Calculated properties

Within r2SCAN+rVV10, the ligand transfer F* + B(OCH3)3 → OCH3* + BF(OCH3)2, which hands OCH3 to a top La atom (originally bonded to 9 F) on LaF3(0001) facet (surface area of 1.33 nm² per cell) (remark: the saddle covers only a later part of the step) is found to have an O-La separation at the saddle point (bond formed in the reaction) of 2.59 Å, a B-F separation at the saddle point (bond formed in the reaction) of 1.35 Å, a r(B-O) at the TS, bond broken of 2.45 Å, a F-La distance at the transition state, a bond that the reaction breaks, shorter of two of 2.87 Å, a F-La distance at the transition state, a bond that the reaction breaks, longer of two of 3.65 Å and a lower bound on the imaginary frequency of the transition state of 52 cm^-1.

Within r2SCAN+rVV10, the ligand transfer Cl* + Hacac → acac* + HCl, which hands acac to a top La atom (originally bonded to 8 Cl) on LaCl3(10-10) (1.96 nm² cell) is found to have an O-La separation at the saddle point (bond formed in the reaction) of 2.37 Å, a H-Cl separation at the saddle point (bond formed in the reaction) of 1.32 Å, a r(H-O) at the TS, bond broken of 1.69 Å, a Cl-La distance at the transition state, a bond that the reaction breaks, shorter of two of 3.77 Å, a Cl-La distance at the transition state, a bond that the reaction breaks, longer of two of 4.18 Å and a lower bound on the imaginary frequency of the transition state of 32 cm^-1.